{"compound": "double perovskite strontium zinc tungstate", "space_group": "P2₁/c", "system": "Zn-site Fe, growth conditions most conducive to defect formation", "method": "r²SCAN with HSE06 band edges", "remark": "further charges may be stable; The perfect crystal gains by a distortion that a defect or a carrier set off in another calculation, so it is probably unstable at 0 K, and these numbers are for the undistorted form", "E_form at the VBM (q = +3) [eV]": -5.61, "E_form at the VBM (q = +2) [eV]": -4.41, "E_form at the VBM (q = +1) [eV]": -3.04, "E_form at the VBM (q = 0) [eV]": 0.08, "E_form at the VBM (q = -1) [eV]": 4.02, "E_form at the VBM (q = -2) [eV]": 8.21}
{"compound": "rock-salt sodium chloride", "system": "(210) surface, top layer a half-occupied layer of NaCl, then NaCl, from the bulk band edges", "method": "DFT (r2SCAN)", "VBM depth below vacuum [eV]": 7.04, "observed": "NaCl (Fm-3m): ionisation energy = 8.54 eV (photoelectric threshold)"}
{"compound": "monoclinic gallium oxide", "system": "Ga-site Ti next to O-site F", "method": "DFT (r2SCAN)", "Eb for (F_O–Ti_Ga)²⁺ from F_O¹⁺ + Ti_Ga¹⁺ (energy cost of separating the pair) [eV]": -0.59, "Eb for (F_O–Ti_Ga)¹⁺ from F_O¹⁺ + Ti_Ga⁰ (energy cost of separating the pair) [eV]": 0.04}
{"compound": "Cu₃Ti₂", "space_group": "I4/mmm", "system": "(001) surface, top layer Cu, then Ti", "method": "DFT (r2SCAN)", "directionally averaged tensile surface stress [N/m]": 2.9}
{"compound": "zinc orthostannate", "space_group": "Cmmm", "system": "(310) surface, top layer a half-occupied layer of O, then Zn, a half-occupied layer of O and Sn", "method": "DFT (r2SCAN)", "outward relaxation of surface O atoms relative to the slab center [Å]": -0.01}
{"compound": "Ba₃P₆O₆N₈", "space_group": "P-3", "system": "Ba-site Mn, Wyckoff position 2d (1/3, 2/3, 0.11)", "method": "hybrid DFT (HSE06)", "charge-state transition level (0/1−) referenced to the VBM [eV]": 4.46, "charge-state transition level (0/1−) under the CBM [eV]": 1.57, "charge-state transition level (1−/2−) referenced to the VBM [eV]": 5.55, "charge-state transition level (1−/2−) under the CBM [eV]": 0.47}
{"compound": "GaSr₂BaO₄F", "space_group": "I4/mcm", "system": "O-site N", "method": "r²SCAN with HSE06 band edges", "charge-state transition level (0/1−) referenced to the VBM [eV]": 2.67, "charge-state transition level (0/1−) under the CBM [eV]": 3.06}
{"compound": "beta-Si3N4", "space_group": "P63/m", "system": "Al on Si's site next to O on N's site", "method": "hybrid DFT (HSE06)", "Eb for EF at the VBM (energy cost of separating the pair) [eV]": 0.74, "Eb for EF at midgap (energy cost of separating the pair) [eV]": 1.34}